When a Zn atom (bonded to 4 O; to 5 O without the defect; 3.42 Å from the defect) at an O vacancy (charge 0; the missing O was bonded to 1 In, 1 Ga and 2 Zn; nearest metals Zn at 1.7 Å, Zn at 1.7 Å, Ga at 1.7 Å, In at 2.4 Å and In at 3.4 Å) in melt-quenched amorphous InGaZnO4 (quench rate 270 K/ps) is calculated with DFT (r2SCAN) (remark: not checked against measurements; a learned potential made the glass; includes a lasting rearrangement of the glass; with the core hole its sign may differ), the ΔEB(Zn 1s, initial state) with respect to the pristine-film Zn average is -0.05 eV and the initial-state Zn 1s core-level binding energy shift relative to the same atom in the defect-free structure is 0.30 eV.